DFT results

Within r2SCAN+rVV10, N2/r-SnO2(110) (clean) (associative (non-dissociative) adsorption at 0.78 nm⁻²) is found to have a shortest bond from adsorbate N to surface Sn of 2.56 Å and a largest change in N-N bond length on adsorption of -0.001 Å.